formula	symmetry	method	result
intermetallic BaGa4Al3	P4/mmm, tetragonal	DFT (r2SCAN)	principal EFG component Vzz at the Ba site -1.06 ×10²¹ V/m²; (Vxx − Vyy)/Vzz at the Ba site 0.00; unsigned quadrupole coupling constant (QCC) of Ba 6.05 MHz; highest-frequency Ba NQR line 3.03 MHz; principal EFG component Vzz at the Ga site -4.91 ×10²¹ V/m²; (Vxx − Vyy)/Vzz at the Ga site 0.01
RbScGeSe3	P21/m, monoclinic	r2SCAN + spin-orbit coupling	valence-band spin-splitting energy 0.00 meV; valence-band linear Rashba/Dresselhaus spin-splitting coefficient 0.00 eV Å; magnitude of the conduction-band spin splitting 0.00 meV; spin-splitting strength α in the conduction band 0.00 eV Å
C5H3N3O5	Pna21, orthorhombic	r2SCAN+rVV10	average electron effective mass 5.50 m₀
CaHPO3·H2O	P21/c, monoclinic	DFT (r2SCAN)	non-SOC r2SCAN band gap 6.96 eV
ordered Mg4In0.5Ga2.5	I-4, tetragonal	DFT (r2SCAN)	average net Bader charge per Mg atom 1.45 e; average net Bader charge per In atom -1.50 e; average net Bader charge per Ga atom -2.02 e
Sr2ZnBi5	I4mm	r2SCAN+rVV10	DOS(EF) 0.52 per eV per atom
Hf3Zr2Bi2	C2/m	DFT (r2SCAN)	elastic stiffness C46 6.0 GPa
intermetallic Co2ZnSn	Fm-3m, cubic	DFT (r2SCAN)	volume per atom 13 Å³ per atom
intermetallic Sm3Mn4Sn4	Immm, orthorhombic	DFT (r2SCAN)	elastic stiffness C11 137 GPa; elastic stiffness C12 52.6 GPa; elastic stiffness C13 38.7 GPa; elastic stiffness C22 113 GPa; elastic stiffness C23 35.5 GPa; elastic stiffness C33 149 GPa
Sr2LaIn2Sb4 (strontium lanthanum indium antimonide)	C2/m, monoclinic	r2SCAN+rVV10	volume per atom 33 Å³ per atom
NiCo2Te4 (nickel cobalt telluride)	C2/m, monoclinic	DFT (r2SCAN)	magnetization M 0.0 μB per atom
Cu5AuZn2	Pbam	DFT (r2SCAN)	mean imaginary part of the interband dielectric function from 800 to 2500 nm 25